Simulation summary

Task: estimate the DFT-HSE06 result for Rb2NaMoF6 (space group Fm-3m, #225).
Answer: optical permittivity ε_opt 2.15, refractive index n 1.47, birefringence 0.000, normal-incidence reflectivity from ε_∞ 0.036 and electronic part of the polarisability (α_el) 10.6 Å³ per formula unit

Task: estimate the DFT-r2SCAN result for Pb7Cl2F12 (space group P-6, #174) (remark: has imaginary modes).
Answer: optical permittivity ε_opt 3.69, refractive index n 1.92, birefringence 0.041, normal-incidence reflectivity from ε_∞ 0.099, electronic part of the polarisability (α_el) 40.8 Å³ per formula unit and highest polar longitudinal optical phonon frequency 354 cm-1